Calculated properties

Q: What does r2SCAN+D4 give for the (0001) surface of 1T-ZrTe2 (P-3m1)?
A: The work function is 5.02 eV.

Task: estimate the DFT-r2SCAN result for Ge$_{2}$PbSe$_{4}$Sn (Pm).
Answer: bulk modulus 23 GPa

Task: estimate the DFT-r2SCAN result for a (0001)-oriented surface of La$_{5}$Nd$_{3}$O$_{12}$ (P3m1).
Answer: surface energy 0.87 J/m2

Q: What does DFT-PBEsol give for C$_{3}$Nb$_{2}$V (P4/nmm)?
A: The energy of formation is -0.53 eV/atom.

Q: What does DFT-r2SCAN give for a (001)-oriented surface of K$_{2}$O$_{7}$Sn$_{3}$ (Pnma)?
A: The surface energy is 0.72 J/m2.

Task: estimate the DFT-r2SCAN result for a (001)-oriented surface of GaGe$_{7}$Hf$_{3}$Nb (Imm2) (remark: on the first side of (001), next to Ge and Nb).
Answer: energy of H2's fragments side by side in r2SCAN 0.57 eV

Q: What does DFT-r2SCAN give for CoGe$_{2}$Sm (Immm)?
A: The density is 8.22 g/cm³, the energy above competing phases is 47 meV/atom and the states at Fermi level is 0.39 per eV per atom.

Task: estimate the DFT-r2SCAN result for Mn$_{18}$Sc$_{3}$Sn$_{19}$ (P6/mmm).
Answer: shear modulus 33 GPa and Young's modulus 82 GPa